Simulation summary

Crystal	Space group	System	Method	Remark	Result
ZnO	P63/mmc	-	MACE-MPA-0+D3(BJ) (machine-learned potential)	-	total energy per atom referenced to the zinc-blende (B3) structure 276.2 meV atom⁻¹
Ag4Y3	R-3	-	PET-OMat-S (machine-learned potential)	-	K0 65 GPa
SnSb2O6	R3	R3 order with 80% unlike pairs	LDA	doubtful: it includes the strain energy of another functional's geometry	E_rel (reference: R3 ordering, 50% unlike pairs) 0.006 meV atom⁻¹
B3P2As	Imm2	-	PBEsol	-	hole conductivity effective mass (directional harmonic mean) 0.274 m_0; Voigt–Reuss–Hill shear modulus 150.4 GPa; aggregate Young's modulus Y (VRH) 343.5 GPa; polycrystalline Poisson's ratio ν (Hill average) 0.142; Vickers hardness HV from an empirical formula 22.72 GPa
HfW2TiSi8	Amm2	-	r2SCAN	-	calculated electronic band gap 0.00 eV
Mo2S3Te	P3m1	-	GW (G₀W₀@LDA)	-	calculated lowest direct bandgap 1.295 eV
WSSe	-	sheet, +2% uniaxial strain in its plane, at right angles to a shortest lattice vector	Stillinger-Weber (force field)	-	wavenumber of the lowest-lying optical phonon at the Brillouin zone centre (negative if imaginary) 125.3 cm^-1
V2Ti2HfN5	Immm	+1.5% shear strain between [100] and [001]	PBEsol	-	calculated electronic band gap 0.00 eV
TlLuPI	R3m	-1.2% biaxial strain in the (0001) plane	PBE+D3(BJ)	-	energy relative to the unstrained structure 2.212 meV atom⁻¹; mean in-plane normal stress in the tension-positive convention -0.982 GPa
Bi2Ag3Rb3	P-6m2	-	LDA	-	cell volume per atom 31.4 A^3/atom
BaPO3	P21/c	+3% uniaxial strain along [100]	PBEsol	-	cell volume per atom 17.7 A^3/atom
TiSTe	-	2D form, +1% biaxial strain in its plane	PBE+SOC	-	energy relative to the unstrained structure 1.375 meV atom⁻¹; average in-plane stress (tensile positive) 0.688 N/m